First-principles data

## an extra La atom in amorphous MoN, relaxed from the largest voids, mean over sites
RPBE on r2SCAN geometries results
remark: the same calculation in r2SCAN missed its lab check; a learned potential made the glass; an estimate, as the glass settled further at some sites; some hops end in hardly any well; single hops understate the barrier to diffusion
transition-state solution energy for the easiest hop, relative to bulk lanthanum: 0.84 eV

## additional tin atom in the amorphous Ta₄N₅ matrix, starting positions at the largest voids, after relaxation, mean over sites
r2SCAN results
remark: this method missed its lab check; a learned potential made the glass; other atoms move most in some hops; an estimate, as the glass settled further at some sites; single hops understate the barrier to diffusion
transition-state solution energy for the easiest hop, relative to bulk tin: 4.08 eV

## additional gallium atom in the amorphous Pd₈₀Si₂₀ matrix, starting positions at the largest voids, after relaxation, mean over sites
r2SCAN results
remark: not checked against measurements; a learned potential made the glass; other atoms move most in some hops
transition-state solution energy for the easiest hop, relative to bulk gallium: -0.12 eV

## an extra Pt atom in amorphous Ru72B28, relaxed from the largest voids, mean over sites
r2SCAN results
remark: not checked against measurements; a learned potential made the glass; other atoms move most in some hops
transition-state solution energy for the easiest hop, relative to bulk platinum: 2.62 eV

## additional silver atom in the amorphous W₃₉Si₂₃N₃₈ matrix, starting positions at the largest voids, after relaxation, mean over sites
r2SCAN results
remark: this method missed its lab check; a learned potential made the glass; an estimate, as the glass settled further at some sites; some hops end in hardly any well; single hops understate the barrier to diffusion
transition-state solution energy for the easiest hop, relative to bulk silver: 2.89 eV